Calculated properties

## (W_Ga + H) near the a-SiO2/a-InGaZnO4 interface (model 2), at a depth of 4.0 Å in amorphous InGaZnO4 from interface 1
HSE results
remark: one site in one model; includes a wider rearrangement of the stack; an unsure charge correction; not checked against measurements
E_B, positive when bound, relative to interstitial H 5.0 Å deep in amorphous InGaZnO4, E_F = E_VBM of amorphous InGaZnO4: -0.48 eV
E_b(H) referenced to H interstitial 5.0 Å inside a-InGaZnO4, bound > 0, E_F = midgap of a-InGaZnO4: -0.48 eV
E_bind (> 0 if bound) relative to interstitial H 5.0 Å into amorphous InGaZnO4, E_F at CBM (a-InGaZnO4): -0.48 eV

## bare Ru(0001) vs. a-HfO2 (6.7 OH/nm²), initial uptake of tetrakis(dimethylamido)hafnium after the inhibitor chlorotrimethylsilane (100 Pa; a layer with a one-molecule gap in each cell wherever it stays), at 10 Pa precursor
transition-state theory on optB88-vdW//r²SCAN+rVV10 (no better than guessing on published processes) results
remark: r2SCAN+rVV10 missed its lab check on sticking probabilities; first steps on ideal surfaces, not a film's selectivity; one patch of a glass that a learned potential made; this approach missed its lab check on selectivity; uptake on HfO2 is rough; uptake on Ru(0001) may be too high
log10 of the Ru(0001)/HfO2 uptake rate ratio at 150 °C: 0.0
log10 of the Ru(0001)/HfO2 uptake rate ratio at 250 °C: 0.1

## aluminum in place of an nickel atom in amorphous Zr61Ni39, mean across local environments, one per site
r²SCAN results
remark: not checked against measurements; a learned potential made the glass; only 2 sites gave a value; sites were chosen for an easy hop of the host's atom
vacancy exchange barrier with a neighboring Ni vacancy: 0.16 eV

## non-crystalline In–Ga–Zn oxide with [In]:[Ga]:[Zn] = 3:1:2, O atom (neighbours In at 2.08 Å (which has 6 O), In at 2.10 Å (5 O), In at 2.10 Å (5 O)), quenched, defect-free, sample ID 4, 1 eV broadening applied, energy calibrant: measured ZnO peak
r²SCAN with a full core hole results
remark: such values missed their lab check; a learned potential made the glass
oxygen K-edge photoabsorption onset (defined by σ reaching 0.25 Mb): 530.94 eV
O K-edge XAS centroid (528–548 eV): 538.31 eV
O K-edge NEXAFS peak position (1st of 3): 532.4 eV
energy of the 2nd of 3 peaks in the O K-edge XANES: 535.4 eV
O K-edge photoabsorption peak location (no. 3 of 3): 539.4 eV

## the reaction HCOOH* → HCO* + OH* on Rh(211)
rev-vdW-DF2 results
transition-state C–O bond length for the bond being broken: 1.98 Å
modulus of the imaginary harmonic frequency of the transition structure on a rigid slab: 281 cm⁻¹
Bader charge on the adsorbate in the transition state (net): -0.54 e
ZPE(TS) − ZPE(reactant state): -0.07 eV

## InGaZnO4 (amorphous, low density, 5.24 g/cm³), O atom (bonded to 2 In and 1 Ga; 3.27 Å from the defect) at interstitial H (charge -1; as H on metal; nearest metals Zn at 1.7 Å, Zn at 1.8 Å, Ga at 3.3 Å, In at 3.5 Å and In at 3.6 Å)
r²SCAN results
remark: such values missed their lab check; a learned potential made the glass; usually not the lowest form at this charge; includes a lasting rearrangement of the glass
¹⁷O C_Q: 5.79 MHz
asymmetry parameter η of the electric field gradient tensor: 0.82

## amorphous In-Zn-O with In:Zn = 1:5, Zn atom (neighbours O at 1.98, 1.99, 1.99 and 2.04 Å; nearest metal Zn at 2.71 Å; 2.05 Å from the defect) at an O vacancy (charge +2; the missing O was bonded to 4 Zn; nearest metals Zn at 1.7 Å, Zn at 2.1 Å, Zn at 2.9 Å, Zn at 2.9 Å and Zn at 3.0 Å)
HSE06 ΔSCF on r²SCAN geometries results
remark: not checked against measurements; a learned potential made the glass; without the cell's charged background, about 0.2 eV higher per unit of positive charge
Zn 2p XPS binding energy shift vs. the mean over Zn atoms in the defect-free film: 0.03 eV

## short-circuited metal-insulator-metal stack (metal: Pd(111), insulator: wurtzite Al0.67Sc0.33N(0001)), single-domain film of 8 cation layers, minority cations ordered in zigzag chains, sharp interfaces, fcc Pd electrodes strained to the film lattice
PBEsol in Quantum ESPRESSO on r²SCAN+rVV10 geometries results
remark: not checked against measurements
through-thickness electric field in the film (positive along P, negative against it): -1.4 MV/cm